DFT results

Q: What does r2SCAN meta-GGA give for CsCr₅Te₂Se₆ (C2/m)?
A: The largest site-resolved magnetic moment is 2.97 μ_B, the spontaneous magnetization is 0.52 T and the energy change from FM to the most stable non-FM ordering is 9 meV per magnetic atom.

Q: What does r2SCAN+rVV10 give for RbEuS2 (R-3m) (remark: the magnetic order is undecided)?
A: The largest site-resolved magnetic moment is 6.31 μ_B, the spontaneous magnetization is 0.61 T, the magnitude of the spin polarisation P at the Fermi energy is 100 % and the energy change from FM to the most stable non-FM ordering is 0.0 meV per magnetic atom.